Calculated properties

When AcCs2LaO4 [P2/m, no. 10] is calculated with DFT (r2SCAN), the electron mass 15° off the a-axis is 0.44 m0, the electron m* (∥ b) is 0.61 m0 and the effective mass of electrons at an angle of 15° to the normal of the ab plane is 0.73 m0.
We ran DFT (r2SCAN) on Mg6MnS8 [Fm-3m, no. 225] and found that its computed energy band gap is 0.99 eV.
When Cu2CdSiSe3S [Cm] is calculated with DFT (r2SCAN), the mean Bader effective charge Q_B of Cu is 0.45 e, the mean Bader effective charge Q_B of Cd is 0.86 e, the mean Bader effective charge Q_B of Si is 2.24 e, the mean Bader effective charge Q_B of Se is -0.95 e and the mean Bader effective charge Q_B of S is -1.14 e.
When GaI6In3Tl2 [C2/m, no. 12] is calculated with r2SCAN+rVV10, the avg. Bader vol. (Tl) is 33.2 Å3, the avg. Bader vol. (In) is 32.1 Å3, the avg. Bader vol. (Ga) is 25.8 Å3 and the avg. Bader vol. (I) is 48.8 Å3.
When nickel(III) sulfide [R-3c, no. 167] is calculated with DFT (r2SCAN), the logarithmic derivative of the magnetic moment with respect to volume is 5.32 and the incompressibility K is 111 GPa.
We ran r2SCAN+U+rVV10 on Cu(BF4)2 [C2/m] and found that its occupation n_3d per Cu atom is 9.1, its centre of gravity of the occupied Cu 3d states with respect to the top of the valence band is -2.45 eV, its occupation n_2p per B atom is 0.8, its centre of gravity of the occupied B 2p states with respect to the top of the valence band is -4.93 eV, its occupation n_2p per F atom is 5.5 and its centre of gravity of the occupied F 2p states with respect to the top of the valence band is -2.79 eV.
When B2La3N3Pd2 [I4/mmm, no. 139] is calculated with DFT (r2SCAN), the shortest B–N distance is 1.41 angstrom, the shortest Pd–B distance is 2.31 angstrom and the shortest La–N distance is 2.54 angstrom.
When C16H14Br2CuN2O4 [C2/c] is calculated with r2SCAN+rVV10, the occupation n_2p per C atom is 2.7, the centre of gravity of the occupied C 2p states with respect to the top of the valence band is -5.88 eV, the occupation n_2p per O atom is 4.4, the centre of gravity of the occupied O 2p states with respect to the top of the valence band is -4.59 eV, the occupation n_4p per Br atom is 5.0 and the centre of gravity of the occupied Br 4p states with respect to the top of the valence band is -3.34 eV.
We ran DFT (r2SCAN) on VMnCoGa [P-43m] and found that its shortest Co–Ga distance is 2.45 angstrom, its shortest V–Co distance is 2.50 angstrom and its shortest V–Mn distance is 2.52 angstrom.
When InS3Sc [Cmc21, no. 36] is calculated with GW (G0W0@r2SCAN), the computed energy band gap is 3.17 eV.
When yttrium trihydride [Fm-3m, no. 225] is calculated with DFT (r2SCAN), the reflectance at 450 nm is 39 %, the reflectance at 550 nm is 40 %, the reflectance at 633 nm is 41 % and the reflectance at 650 nm is 41 %.
When C16H34N6O4S2 [P-1, no. 2] is calculated with r2SCAN+rVV10, the occupation n_2p per N atom is 3.6, the centre of gravity of the occupied N 2p states with respect to the top of the valence band is -5.56 eV, the occupation n_3p per S atom is 4.5 and the centre of gravity of the occupied S 3p states with respect to the top of the valence band is -1.15 eV.
We ran DFT (r2SCAN) on strontium orthostannate [Pbam, no. 55] and found that its stiffness coefficient c11 is 213 GPa, its stiffness coefficient c12 is 91.7 GPa, its stiffness coefficient c13 is 54.6 GPa, its stiffness coefficient c22 is 166 GPa, its stiffness coefficient c23 is 80.1 GPa and its stiffness coefficient c33 is 214 GPa.
We ran DFT (r2SCAN) on Cu5Rh [Cmmm, no. 65] and found that its ε_2^inter(3 eV) is 11 and its ε_2^inter(5 eV) is 5.2.
We ran r2SCAN+U on CrO6PaZr [P-31c, no. 163] and found that its magnetization is 0.31 T.
When NbVCrRu [P4mm] is calculated with DFT (r2SCAN), the average interband ε₂ between 800 and 2500 nm is 52.
When S4SnY5 [I4/m, no. 87] is calculated with DFT (r2SCAN), the occupied S 3p band centre relative to E_F is -5.32 eV.
When Cr5Ir6Si [Immm, no. 71] is calculated with DFT (r2SCAN), the density of states at the Fermi level is 0.44 per eV per atom.
We ran DFT (r2SCAN) on FeNi5 [C2/m] and found that its electric field gradient V_zz at Fe is -2.90 ×10²¹ V/m² and its asymmetry parameter η of the Fe EFG tensor is 0.38.
We ran DFT (r2SCAN) on Hf4MnPd [P4/mmm, no. 123] and found that its occupation n_5d per Hf atom is 3.1, its occupied Hf 5d band centre relative to E_F is -1.75 eV, its occupation n_3d per Mn atom is 5.5, its occupied Mn 3d band centre relative to E_F is -2.90 eV, its occupation n_4d per Pd atom is 9.2 and its occupied Pd 4d band centre relative to E_F is -3.93 eV.
We ran r2SCAN+U on Tl2SrUBr8 [P-1] and found that its U spin moment magnitude (with SOC) is 1.85 Bohr magnetons and its net spin magnetisation including spin-orbit coupling is 1.90 μB per formula unit.
When NpO6PuTl [C2/m, no. 12] is calculated with r2SCAN+U, the volume per atom is 19.3 A^3/atom.
When AgPS3 [P42/mnm, no. 136] is calculated with r2SCAN+rVV10, the modulus of rigidity is 3.4 GPa, the tensile modulus is 9.6 GPa, the Poisson's coefficient ν is 0.42, the crystal density is 3.35 g/cm3, the incompressibility K is 13.1 GPa and the universal anisotropy index A^U is 14.
When β-yttrium pyrosilicate is calculated with r2SCAN shifted to the HSE06 gap, the index of refraction at 589 nm for light polarized 4° from the c-axis is 1.69, the index of refraction for b-polarized light (589 nm) is 1.73 and the refractive index at 589 nm for light polarized almost perpendicular to the bc plane is 1.74. In experiments on Y2Si2O7 (phase not stated), the refractive index is 1.731 (at 589 nm, least principal value).
We ran r2SCAN+SOC on Ag2SnCl6 [R-3] and found that its energy separation of the spin-split valence bands is 0.00 meV, its linear spin-splitting coefficient for holes is 0.00 eV Å, its conduction band spin-splitting energy is 0.00 meV and its CB spin-splitting coefficient α is 0.00 eV Å.
We ran DFT (r2SCAN) on La2CoGa7 [P-4m2] and found that its electric field gradient V_zz at La is -4.63 ×10²¹ V/m², its asymmetry parameter η of the La EFG tensor is 0.51, its La NQCC (absolute value) is 23.1 MHz, its highest pure quadrupole resonance frequency of lanthanum is 4.81 MHz, its electric field gradient V_zz at Co is -5.73 ×10²¹ V/m² and its asymmetry parameter η of the Co EFG tensor is 0.04.
We ran DFT (r2SCAN) on MoMn3Pt12 [P4/mmm] and found that its Mo spin moment magnitude (with SOC) is 0.58 Bohr magnetons, its Mn spin moment magnitude (with SOC) is 4.10 Bohr magnetons and its net spin magnetisation including spin-orbit coupling is 14.80 μB per formula unit.
When Ni2Se3Zn [P-3m1, no. 164] is calculated with DFT (r2SCAN), the occupation n_3d per Zn atom is 10, the occupied Zn 3d band centre relative to E_F is -7.36 eV, the occupation n_3d per Ni atom is 8.7, the occupied Ni 3d band centre relative to E_F is -2.43 eV, the occupation n_4p per Se atom is 4.5 and the occupied Se 4p band centre relative to E_F is -3.95 eV.
We ran r2SCAN+rVV10 shifted to the HSE06 gap on C12H12CuN2O8 [P-1, no. 2] and found that its refractive index at 589 nm in a direction 35° from the b axis is 1.45, its index of refraction at 589 nm for light polarized 27° from the c-axis is 1.82 and its index of refraction at 39° to the a-axis for a wavelength of 589 nm is 1.87.
We ran r2SCAN+rVV10 on K3La2Se6Tb [C2/m, no. 12] and found that its ΔE_f is -2.08 eV per atom.
When MoScTi2 [P4/mmm, no. 123] is calculated with DFT (r2SCAN), the shortest Ti–Mo distance is 2.70 angstrom and the shortest Sc–Ti distance is 3.10 angstrom.
When LiNaO4Ti2 [P1, no. 1] is calculated with r2SCAN+U, the net spin moment is 0.00 μB/atom.